[transition-state theory on HSE06-D3(BJ)//r²SCAN+rVV10] a-Si3N4 with 4.3 NH2/nm² and 4.3 NH/nm², reaction N-H* + Ru(C6H6)(chd) → N-Ru(C6H6)(chd·H)* (Ru(C6H6)(chd) = (benzene)(1,3-cyclohexadiene)ruthenium), 1.16 nm² cell, gas at 10 Pa (remark: r2SCAN+rVV10 missed its lab check on sticking probabilities; a lower path may exist; its edge-sharing tetrahedra may be unusually reactive; one patch of a glass that a learned potential made; other bonds change too; the product can fall back, so it assumes a further step that takes 1 s; the slab has a lower form): log10 of the net rate per site in s⁻¹, ignoring competing reactions (150 °C) = -15.2, log10 of the net rate per site in s⁻¹, ignoring competing reactions (250 °C) = -15.2, log10 of the net rate per site in s⁻¹, ignoring competing reactions (350 °C) = -15.2, log10 of the net rate per site in s⁻¹, ignoring competing reactions (450 °C) = -15.2